Computed values

We ran optB86b-vdW on r2SCAN geometries on silver at the aluminum position (Ag$_{Al}$) in titanium trialuminide (TiAl$_{3}$) in No. 139 (the lowest of the inequivalent sites) (remark: not checked against measurements) and found that its Ag impurity formation energy, referenced to bulk Ag and bulk Al is 0.97 eV.
When one silver atom incorporated on the cobalt sublattice of CoAl at 4.1 Å below the Al/Co-terminated (110) face is calculated with rev-vdW-DF2 (remark: this method missed its lab check on pure metals), the substitution energy of Ag for Co relative to solid Ag and ferromagnetic bulk Co is 1.95 eV.
We ran PBE0-D3(BJ)//ωB97X-D3(BJ) on gaseous Mo(NtBu)H2⁻ (quartet, anion of: (tert-butylimido)dihydridomolybdenum) and found that its electronic energy of the doublet relative to the quartet is 0.33 eV.
We ran r2SCAN+rVV10 on a C atom (bonded to O and 2 C, and to O of the surface) of intact adsorbed hexafluoroacetylacetone (enol) on bare a-InGaZnO$_{4}$ surface (coverage 0.86 per nm²) (remark: one small patch, and a learned potential made the glass; at best metastable, as a reacted form is lower; a bond of the surface opens) and found that its bonded C–O distance is 1.50 angstrom, its shortest C–C bond is 1.50 angstrom, its upper end of the C–C bond-length range is 1.55 angstrom, its length of the C-O bond to the substrate is 1.35 angstrom and its height along the surface normal, measured from the adsorbate-free slab's topmost heavy atom is 0.7 angstrom.
When interstitial O in a non-crystalline In-Ga-Zn mixed oxide (In:Ga:Zn = 1:1:2 by moles of metal) is calculated with HSE06 hybrid DFT (remark: a learned potential made the glass; not checked against measurements, and a related check on crystals missed), the standard deviation of the (0/-2) charge transition level over sites is 0.24 eV and the site-to-site standard deviation of the charge transition level ε(0/-2) relative to the VBM is 0.27 eV.
We ran TASK on r2SCAN geometries on crystalline germanium (Fd-3m) with 6.8×10²⁰ cm⁻³ of gallium impurities occupying 1.56% of the lattice sites (periodic array of neutral dopants, at the undoped r2SCAN lattice, no spin-orbit coupling, conduction band edge taken at L) (remark: not checked against measurements) and found that its p/N$_{A}$ is 1.
We ran r2SCAN-D4//ωB97X-D3(BJ) on gaseous MoCl(CO)4 (name: tetracarbonylchloromolybdenum) (remark: not checked against measurements; a ground state's spin is unsure) and found that its adiabatic ionization potential is 8.07 eV.
When tungsten at the hafnium position (W$_{Hf}$) in monoclinic hafnia (charge 0, spin 1, about C1 symmetry, nucleus: O with 1 W at 2.02 Å and 2 Hf at 2.06 to 2.15 Å, 2.02 Å from the atom with the most spin) is calculated with HSE06 hybrid DFT, the ¹⁷O isotropic hyperfine coupling constant is -0.46 MHz, the oxygen-17 anisotropic hyperfine constant b, defined by A∥ = a + 2b is -2.29 MHz, the ¹⁷O quadrupole coupling constant is -2.34 MHz, the asymmetry parameter η is 0.74, the net spin within the atom's Voronoi cell is 0.057 electrons and the PAW-sphere p spin population of the atom is 0.013 electrons.
We ran transition-state theory on HSE06-D3(BJ)//r2SCAN+rVV10 on the reaction [C2H3O2]* + Ru(C6H6)(chd) → [C2H3O2]Ru(C6H6)* + chd (Ru(C6H6)(chd) = (benzene)(1,3-cyclohexadiene)ruthenium) at a full inhibitor layer of acetic acid (bound by AcOH + NH2* → C2H3O2* + NH3; 4.3 per nm²), less one molecule per cell, on a-Si$_{3}$N$_{4}$ slab terminated by NH$_{2}$ (4.3 nm⁻²) and NH (4.3 nm⁻²) (1.16 nm² cell, gas at 10 Pa) (remark: not checked against measurements; from a constrained structure, not a true saddle; its edge-sharing tetrahedra may be unusually reactive; one patch of a glass that a learned potential made; the slab has a lower form; the true top may be higher; with estimated vibrations) and found that its log10 of the first-order rate constant for reaction of the adsorbed species, in s⁻¹, at 250 °C is -15.9.
When CHCCH* dissociation into CHC* and CH* on Ru(10-11) is calculated with harmonic transition-state theory on RPBE//rev-vdW-DF2 (remark: no saddle, as the path falls straight to the products), the 200 °C forward rate constant, log10(k/s⁻¹) is 5.1, the 300 °C forward rate constant, log10(k/s⁻¹) is 6.5, the 400 °C forward rate constant, log10(k/s⁻¹) is 7.4 and the log10 of the reverse rate constant in s⁻¹ at 300 °C, per site at unit coverages is -0.4.
When the reaction O-H* + HfCl4 → O-HfCl3* + HCl at a full inhibitor layer of ethanol (bound by EtOH + OH* → C2H5O* + H2O; 4.7 per nm²), less one molecule per cell, on amorphous Ta$_{2}$O$_{5}$ with 4.7 OH/nm² (1.27 nm² cell, gas at 10 Pa) is calculated with transition-state theory on HSE06-D3(BJ)//r2SCAN+rVV10 (remark: not checked against measurements; one patch of a glass that a learned potential made; the slab has a lower form; with estimated vibrations), the log10 of the net rate per site in s⁻¹ at 150 °C, for this reaction in the absence of competing ones is 4.2, the log10 of the net rate per site in s⁻¹ at 250 °C, for this reaction in the absence of competing ones is 4.1 and the log10 of the net rate per site in s⁻¹ at 350 °C, for this reaction in the absence of competing ones is 4.1.
When an O atom (bonded to 3 In and 1 Zn; 2.96 Å from the defect) at an O vacancy holding one H (charge +1; as H on metal; the missing O was bonded to 2 In, 1 Ga and 1 Zn; nearest metals Ga at 2.0 Å, Zn at 2.2 Å, In at 2.4 Å, In at 2.6 Å and In at 2.8 Å) in amorphous In-Ga-Zn-O (In:Ga:Zn = 4:1:1) is calculated with r2SCAN meta-GGA (remark: such values missed their lab check; a learned potential made the glass), the ¹⁷O QCC (C_Q) is -1.94 MHz and the electric field gradient asymmetry parameter is 0.88.
When an O atom (of a hydroxyl; neighbours Ga at 1.97 Å (which has 4 O), Zn at 2.09 Å (4 O), In at 2.52 Å (4 O); H at 0.999 Å; 1.0 Å from the defect) at interstitial H (charge -1; as a hydroxyl; nearest metals Ga at 2.4 Å, Zn at 2.6 Å, In at 2.7 Å, In at 2.7 Å and Zn at 3.0 Å) in amorphous In-Ga-Zn-O (In:Ga:Zn = 1:3:6) is calculated with LAK ΔSCF on r2SCAN geometries (remark: a learned potential made the glass; metals trap two of the electrons, and in HSE06 such forms are almost never as stable as charge +1; without the cell's charged background, about 0.2 eV higher per unit of positive charge), the O 1s core-level shift (CLS) from the mean O binding energy in the pristine film is 1.49 eV.
When the gas-phase ligand exchange Ni(CH2CHCH2)2 + AlCl3 → Ni(CH2CHCH2)Cl + Al(CH2CHCH2)Cl2 is calculated with transition-state theory with Eckart tunneling on ωB97M-V//ωB97X-D3(BJ) (remark: not checked against measurements; in ωB97M-V at 300 °C it's limited by the products' separation, so only an upper bound; a lower saddle may exist; overstated, as the saddle lies below the reactants), the base-10 logarithm of the limiting high-pressure rate constant k$_{∞}$ in cm³ molecule⁻¹ s⁻¹ at 100 °C is -22.4, the base-10 logarithm of the limiting high-pressure rate constant k$_{∞}$ in cm³ molecule⁻¹ s⁻¹ at 200 °C is -19.1, the base-10 logarithm of the limiting high-pressure rate constant k$_{∞}$ in cm³ molecule⁻¹ s⁻¹ at 300 °C is -17.1 and the base-10 logarithm of the limiting high-pressure rate constant k$_{∞}$ in cm³ molecule⁻¹ s⁻¹ at 400 °C is -15.6.
We ran HSE06 ΔSCF on r2SCAN+rVV10 geometries on a C atom (in C6H17HfN2O; bonded to 2 H, N and C; one of 2 alike) of the adsorbed product of the step O-Hf(NEtMe)3* + H2O → O-Hf(NEtMe)2(OH)* + HNEtMe (earlier: Hf(NEtMe)4 binds at O-H and loses NEtMe as HNEtMe) on hydroxyl-covered (0001) face of alpha-Al$_{2}$O$_{3}$ bearing 15.3 bridged OH groups per square nanometre (coverage 0.73 per nm²) (remark: not checked against measurements; the product may have lower forms) and found that its C 1s chemical shift referenced to the carbon atom bonded to 2 H, N and C in the free tetrakis(ethylmethylamido)hafnium molecule is -1.36 eV.
We ran r2SCAN+rVV10 on CF adsorbed on bare Ge(100), with buckled dimers (p(2×2)) (coverage 0.78 per nm², intact) (remark: at best metastable, as a reacted form is lower in r2SCAN+rVV10) and found that its net charge of the adsorbed species by Bader partitioning is -0.83 e, its change in vacuum level on adsorption is 0.09 eV and its adsorbate magnetic moment, Hirshfeld spin analysis, magnitude is 0.00 Bohr magnetons.
When the Ge-Ge bond-breaking attack of HF$_{2}$⁻(aq) on the GeH(GeH$_{3}$)F-GeH$_{3}$ cluster model of germanium (3 further explicit waters, etchant at 1 mol/L, associative path) is calculated with PBE0-D3(BJ)/SMD//B3LYP-D4 (remark: this method missed its lab check; the change with temperature is unreliable; ωB97M-V's barriers for Ge and SiGe are far above those from measured etch rates), the log10 of the reaction rate per bond in 1/s from the Eyring equation at 80 °C with 1 M etchant is -9.3.
We ran HSE06 hybrid DFT on a defect pair of magnesium at the indium position and a missing indium atom (Mg$_{In}$–V$_{In}$) in bixbyite indium(III) oxide in No. 206 (charge -1, spin 1/2, on the In site with 6 O at a mean 2.18 Å and the In site with 6 O at a mean 2.19 Å, about C1 symmetry, nucleus: In with 6 O at 2.14 to 2.42 Å, 3.28 Å from the atom with the most spin) (remark: the isotropic part lacks core polarization) and found that its A$_{iso}$(¹¹⁵In) is -30.6 MHz and its ¹¹⁵In anisotropic HF coupling A$_{aniso}$ (A∥ = A$_{iso}$ + 2A_aniso) is 0.64 MHz.
When polar orthorhombic (Pca21) HfO2 with Ca on 9.38% of the cation sites and compensating vacancies on 4.69% of the O sites (stress-free, one quasi-random Hf29Ca3O61 cell, single domain, axis 1 the long one and 3 along the polarization as counted from fluorite) is calculated with r2SCAN+rVV10 (remark: not checked against measurements; the polar phase is strongly distorted; a more distorted form of the stress-free polar phase is lower), the elastic stiffness constant C$_{44}$ is 66 GPa, the elastic stiffness constant C$_{55}$ is 57 GPa and the elastic stiffness constant C$_{66}$ is 83 GPa.
We ran r2SCAN-D4//ωB97X-D3(BJ) on the gas-phase dissociative ionization e⁻ + GeHEt2 → GeEt2 + H⁺ + 2 e⁻ (remark: not checked against measurements) and found that its thermochemical threshold E$_{th}$(0 K) is 16.06 eV.
When a C atom (bonded to 2 H, C and S) of intact adsorbed BuSH on adsorbate-free Mo (110) facet (coverage 0.89 per nm²) is calculated with r2SCAN ΔSCF on r2SCAN+rVV10 geometries (remark: not checked against measurements; at best metastable, as a reacted form is lower), the core-level C 1s binding-energy shift (relative to C bonded to 2 H, C and S in gaseous BuSH, after adding the adsorbate-free surface's work function) is -1.54 eV, the initial-state part of the C 1s shift (relative to C bonded to 2 H, C and S in gaseous BuSH, after adding the adsorbate-free surface's work function) is 1.26 eV and the final-state (screening) part of the C 1s shift (relative to C bonded to 2 H, C and S in gaseous BuSH, after adding the adsorbate-free surface's work function) is -2.80 eV.
When interstitial F at the metastable form of the coincidence interface of Al-terminated θ-CuAl2(001) with N-terminated WC-type TaN(0001) (one solute atom per 1.08 nm², matched at 3:15 surface cells, rotated by 15°, TaN strained by 0.1% and -3.7%) is calculated with RPBE (remark: the same calculation in r2SCAN missed its lab check; an idealized interface, with no sites tried inside the TaN; the clean interface may be only metastable; a lower structure may exist; the fracture surfaces are metastable; a lower, rearranged form on a fracture surface isn't counted; the conductor would break within itself first), the ΔW$_{sep}$ per solute atom (Rice-Wang), solute on the CuAl$_{2}$ fracture surface, negative for embrittlement is -0.67 eV.
When an isolated Mo adatom on Cu(110) under 1.5% biaxial compressive strain is calculated with DFT (PBEsol) (remark: the same calculation in r2SCAN+rVV10 missed its lab check on metal adatoms; the adatom is metastable, as it's lower once it enters or rearranges the surface; functionals disagree on its spin), the adatom adsorption energy, E$_{ads}$ = E(slab+atom) − E(slab) − E(atom) is -3.663 eV.
When the etch step (*Si)SiHCl2 + H2O(g) → *SiH + SiHCl2(OH)(g) (H2O breaking the last Si-Si back bond) on H-covered Si(111) with one adatom bound to each topmost Si (1.15 nm² cell) is calculated with HSE06-D3(BJ)//r2SCAN+rVV10 (remark: its k-points omit Γ, so the gap may be too wide), the lowest unoccupied orbital energy ε$_{LUMO}$ of the slab relative to E$_{vac}$ (post-step, any volatile product removed) is -3.42 eV.
When Gd-doped, O-deficient tetragonal ZrO$_{2}$ (P42/nmc) with Gd on 6.25% of cation sites and compensating vacancies on 1.56% of O sites (clamped to the polar phase's (111) plane at 0% biaxial strain, in its own lowest orientation, one quasi-random Zr30Gd2O63 cell) is calculated with r2SCAN+rVV10, the cell volume normalized per cation site is 33.93 Å^3 and the (σ$_{xx}$ + σ$_{yy}$)/2 with z along the plane normal, tensile positive is 0.6 GPa.
When the aqueous cleavage of the Si-O bond of Si(OH)2F-OSi(OH)3 (a cluster model of SiO2) by HF with H3PO4 (3 further explicit waters, etchant at 1 mol/L, its parts already together, associative path) is calculated with PBE0-D3(BJ)/SMD//B3LYP-D4 (remark: this method missed its lab check), the activation free energy at 25 °C (largest rise from the reactants or any earlier minimum) is 40.3 kJ/mol and the log10 of the pseudo-first-order Eyring rate constant per bond in s⁻¹ at 25 °C and 1 mol/L preassociated etchant is 5.7.
We ran CCSD(T)//ωB97X-D3(BJ) on the vapor-phase elimination of atomic H from SiHCl$_{2}$ to give SiCl$_{2}$ (remark: not checked against measurements) and found that its BDE(0 K) is 1.98 eV.
We ran ωB97X-D3(BJ) on gaseous W(N2)⁻ (quartet, anion of: (dinitrogen)tungsten) (remark: a ground state's spin is unsure) and found that its vibrational zero-point energy is 0.184 eV.
When the gas-phase ligand exchange AlF3 + SiH2Cl2 → AlHF2 + SiHCl2F is calculated with ωB97M-V//ωB97X-D3(BJ), the transmission coefficient κ (Eckart tunneling, highest TS, 100 °C) is 1, the transmission coefficient κ (Eckart tunneling, highest TS, 200 °C) is 1, the transmission coefficient κ (Eckart tunneling, highest TS, 300 °C) is 1 and the transmission coefficient κ (Eckart tunneling, highest TS, 400 °C) is 1.
We ran rev-vdW-DF2 with HSE06 band edges on sodium at the molybdenum position (Na$_{Mo}$) in 3R-molybdenum disulphide (with the pure elements as reservoirs) (remark: not checked against measurements) and found that its ΔH$_{f}$ (E$_{F}$ = E$_{VBM}$ + E$_{g}$/2) is 5.18 eV and its lowest-formation-energy charge state at midgap is -1 e.
When Zr5ZnSn3 in P63/mcm (r2SCAN structure) is calculated with LAK + Boltzmann transport with a constant mean free path (remark: the same calculation in r2SCAN missed its lab check; so anisotropic that a polycrystal's value can lie far from the mean), the ordinary Hall coefficient for B ∥ a and ω$_{cτ}$ ≪ 1 at 295 K (R$_{H}$ < 0 for electrons) is -3.55 ×10⁻¹⁰ m³/C, the low-field ordinary Hall coefficient R$_{H}$ at 295 K for B ∥ c is 12.2 ×10⁻¹⁰ m³/C and the direction-averaged initial slope dρ_H/dB of the ordinary Hall resistivity at 295 K (negative if electron-like) is 1.71 ×10⁻¹⁰ m³/C.
When an In atom (bonded to 5 O and 1 H; to 5 O without the defect; 1.82 Å from the defect) at an O vacancy holding two H (charge 0; as two H on metals; the missing O was bonded to 4 In; nearest metals In at 2.1 Å, In at 2.2 Å, In at 2.2 Å, In at 2.3 Å and Zn at 3.5 Å) in amorphous In-Zn-O with In:Zn = 1:1 is calculated with r2SCAN meta-GGA (remark: not checked against measurements; a learned potential made the glass; with the core hole its sign may differ), the ΔE$_{B}$(In 1s, initial state) with respect to the pristine-film In average is 0.12 eV and the initial-state ΔBE(In 1s) vs. the same atom without the defect is 0.01 eV.